Within hybrid DFT (HSE06), ordered YAgSe₀.₇₅S₀.₂₅Te (Pm) is found to have a volume of 26.9 Å3/atom. Within DFT-PBEsol, HfGeO₄(100) surface (P-42₁m) (film thickness 9.2 Å) is found to have a valence band maximum below the vacuum level of 7.57 eV. Within DFT-PBEsol, a neutral vacant silicon site (site 3 of 4) in Sn₂Si₄C₃Ge₃ (Pm) (24-atom simulation cell, with respect to the elemental phases) is found to have a formation energy of -0.11 eV. Nb₄Rh(10-11) surface (R-3m) (film thickness 11.4 Å) was studied in hybrid DFT (HSE06), where its work function Φ equals 3.62 eV. Ta₂MoN₃(010) surface (Pmc2₁) (film thickness 8.9 Å) was studied in optPBE-vdW (remark: doubtful: it includes the strain energy of another functional's geometry), where its surface energy per unit area equals 2.96 J/m^2. Within PET-OMat-S (machine-learned potential), V₃C (Pmmn) is found to have a B0 of 196 GPa. Within DFT-PBEsol, the (0001) surface of MoPt3Ni3 (P63/m) (10.7 Å film) is found to have a density of electronic states g(E) within roughly 0.2 eV on either side of the Fermi level of 0.967 states/eV per atom. LaGa₃ (C2/m) was studied in DFT-PBEsol, where its E_form equals -0.63 eV/atom. A neutral vacant selenium site (site 3 of 4) in ordered InTe₀.₁₂₅S₀.₃₇₅Se₀.₅ (Pm) (periodic cell with 32 atoms) was studied in HSE06+D3(BJ), where its calculated largest energy gap near the Fermi level equals 0.885 eV and its calculated E_gap (HOMO-LUMO) equals 0.885 eV. Pb substituting for Hf (site 2 of 2) in Hf3Ta2NbC6 (P-3m1) (1 in 9) was studied in PET-OMat-S (machine-learned potential), where its substitutional energy equals 8.44 eV. Hf₄PtPd (P4/mmm) was studied in r²SCAN+SOC, where its density of electronic states g(E) within roughly 0.4 eV on either side of the Fermi level equals 0.578 states/eV per atom. Indium incorporated on the zinc sublattice (next to 4 Te) in ordered ZnS₀.₂Te₀.₈ (Cm) (1/25 substitution) was studied in DFT-PBEsol (remark: doubtful), where its substitutional energy equals 1.24 eV. Mg₃Y₃CuZn₂(10-10) surface (P-62m) (film thickness 6.4 Å) was studied in DFT (r2SCAN), where its average nearest-neighbor distance equals 2.819 Å, its vertical distance between the film's topmost and bottommost nuclei equals 4.893 Å and its minimum interatomic distance equals 2.684 Å. AgSn₅(100) surface (Cmmm) (film thickness 7.5 Å) was studied in DFT-PBEsol (remark: doubtful), where its density of electronic states g(E) within roughly 0.2 eV on either side of the Fermi level equals 0.589 states/eV per atom. Within DFT-PBEsol, antimony incorporated on the selenium sublattice (3-fold site) in Cs₂BaCd₂Se₄ (C2/m) (1/12 substitution) is found to have a substitutional energy of 2.29 eV. Within DFT-PBEsol, La₂AuCu (Pmn2₁) is found to have a volume of 25.2 Å3/atom. Molybdenum incorporated on the iron sublattice in FePd₃ (P6₃/mmc) (1/6 substitution) was studied in DFT (r2SCAN), where its a-axis length equals 5.514 Å, its cell length c equals 4.401 Å, its mean dopant–neighbour distance over the 12 closest atoms equals 2.727 Å and its relative change in mean atomic volume equals 0.624 %. Rb₂CdNiF₆ (Fm-3m) was studied in hybrid DFT (HSE06) (remark: not the ground state; doubtful: two programs disagree under PBEsol), where its calculated electronic band gap equals 5.39 eV. The (001) surface of SiGe (P4122) (4.2 Å film, hydrogen-capped) was studied in DFT-PBEsol, where its film thickness t between the outermost non-hydrogen atom centers equals 2.736 Å and its minimum interatomic distance excluding H atoms equals 2.334 Å. SrAgCu(11-20) surface (P-6m2) (film thickness 13.4 Å) was studied in DFT (r2SCAN), where its density of electronic states g(E) within roughly 0.2 eV on either side of the Fermi level equals 0.359 states/eV per atom. Within SevenNet-l3i5 (machine-learned potential), a neutral vacant platinum site in CrPt₂Al (P4/mmm) (32-atom simulation cell, with respect to the elemental phases) is found to have a formation energy of 1.67 eV. Within DFT-PBEsol, Sr₄Mg₄GaSiSn₂ (Pm) (remark: doubtful) is found to have a mixing enthalpy with respect to P21/m Sr₂Mg₂SiSn and P21/m Sr₂Mg₂GaSn of -2.792 meV per atom. Within BLYP, La₃GaSi (P2₁/m) is found to have a calculated electronic band gap of 0.00 eV. Within r²SCAN+SOC, a neutral O interstitial in Sr4TaTi3O12 (Im-3m) (40-atom cell) is found to have a density of electronic states g(E) within roughly 0.4 eV on either side of the Fermi level of 0.018 states/eV per atom.